Computed values

Q: What does r2SCAN and r2SCAN+rVV10 give for Ba2HfZrS6 in Fm-3m (remark: has imaginary modes)?
A: The high-frequency dielectric constant is 8.28, the real part of the refractive index is 2.88, the optical birefringence is 0.000, the reflectivity below the band gap is 0.235, the electronic polarisability is 42.1 Å³ per formula unit and the highest infrared-active longitudinal optical mode frequency is 429 cm^-1.

Q: What does r²SCAN give for SnZn2S4 in I-42m?
A: The specific heat at constant volume at 298 K is 0.418 J/(g K).

Q: What does r²SCAN give for SnMgCa in Pnma?
A: The arithmetic mean of the phonon frequencies is 151 cm^-1, the Debye temperature θD from the average phonon frequency is 290 K, the largest gap in the vibrational density of states (VDOS) is 8 cm^-1, the zero-point energy correction is 28.1 meV/atom and the specific heat at constant volume at 298 K is 0.389 J/(g K).

Q: What does r2SCAN+U give for FeH2P2O7 in C2/c?
A: The lattice vibrational free energy at 50 K is 128 meV/atom, the lattice vibrational free energy at 100 K is 127 meV/atom, the lattice vibrational free energy at 200 K is 120 meV/atom, the lattice vibrational free energy at 298 K is 108 meV/atom, the lattice vibrational free energy at 600 K is 44 meV/atom and the lattice vibrational free energy at 1000 K is -87 meV/atom.

Q: What does HSE06 + SOC give for hole-type charge carriers in PtS2O8 in C2/m (remark: The holes are so heavy that they may hop rather than move in bands, which the calculation assumes)?
A: The Seebeck coefficient S at T = 300 K and doping concentration 1e+18 cm⁻³ is 789 μV K⁻¹, the Seebeck coefficient S at T = 300 K and doping concentration 1e+19 cm⁻³ is 591 μV K⁻¹, the Seebeck coefficient S at T = 300 K and doping concentration 1e+20 cm⁻³ is 392 μV K⁻¹ and the Seebeck coefficient S at T = 300 K and doping concentration 1e+21 cm⁻³ is 189 μV K⁻¹.

Task: estimate the r²SCAN result for Sr6BiAlB6O18 in R-3 (temperature: 300 K).
Answer: lattice contribution to the thermal conductivity parallel to a 1.5 W m⁻¹ K⁻¹, LTC along the b-axis 1.5 W m⁻¹ K⁻¹ and LTC along the c-axis 1.8 W m⁻¹ K⁻¹

Task: estimate the r²SCAN result for CaYAl3O7 in Cmm2 (remark: signs depend on the cell's orientation).
Answer: r51 (ionic) 0.40 pm/V, r33 (ionic) 0.39 pm/V, r42 (ionic) -0.27 pm/V, r13 (ionic) 0.20 pm/V and r23 (ionic) 0.21 pm/V

Task: estimate the r2SCAN + SOC result for SnAgSeF in P4/nmm (remark: The undoped crystal's own electrons and holes change the coefficient by 10 μV/K or more up to 10¹⁸ per cm³ at 900 K, and the second set's often at heavier doping and lower temperature too. Those values hang on the gap, and on giving electrons and holes the same relaxation time. r2SCAN usually makes a gap too narrow. HSE06 gives these bands a gap of 1.60 eV).
Answer: 600 K conductivity-to-relaxation-time ratio (undoped) 0.00021 ×10¹⁸ per Ω m s and 900 K conductivity-to-relaxation-time ratio (undoped) 0.019 ×10¹⁸ per Ω m s

Q: What does r²SCAN give for Sc2Te in Pnma (temperature: 600 K)?
A: The upper cut-off frequency enclosing 50% of the integrated spectral thermal conductivity κ(ω) for 100 nm grains is 49 cm^-1 and the upper cut-off frequency enclosing 90% of the integrated spectral thermal conductivity κ(ω) for 100 nm grains is 109 cm^-1.

Q: What does r2SCAN + SOC give for holes in HfSnSi2O7 in C2?
A: The highest power factor normalised by the relaxation time at 300 K is 13 ×10¹⁰ W/(m K² s), the highest power factor normalised by the relaxation time at 600 K is 26 ×10¹⁰ W/(m K² s) and the highest power factor normalised by the relaxation time at 900 K is 29 ×10¹⁰ W/(m K² s).

Task: estimate the r2SCAN + SOC result for hole-type charge carriers in InCu4Dy in F-43m (remark: The undoped crystal's own electrons and holes change the coefficient by 10 μV/K or more up to 10²¹ per cm³ at 300 K, up to 10²¹ at 600 K and up to 10²¹ at 900 K, and the second set's often at heavier doping and lower temperature too. Those values hang on the overlap, and on giving electrons and holes the same relaxation time. r2SCAN can close a real gap. In the DFT code and without spin-orbit coupling, HSE06 gives these bands no gap).
Answer: Seebeck coefficient S at T = 300 K and doping concentration 1e+18 cm⁻³ 15 μV K⁻¹, Seebeck coefficient S at T = 300 K and doping concentration 1e+19 cm⁻³ 17 μV K⁻¹, Seebeck coefficient S at T = 300 K and doping concentration 1e+20 cm⁻³ 31 μV K⁻¹ and Seebeck coefficient S at T = 300 K and doping concentration 1e+21 cm⁻³ 48 μV K⁻¹

Task: estimate the r²SCAN result for YScO3 in P63cm (remark: signs depend on the cell's orientation).
Answer: piezoelectric stress coefficient e15 0.01 C m⁻², piezoelectric stress coefficient e31 -0.10 C m⁻² and piezoelectric stress coefficient e33 -0.38 C m⁻²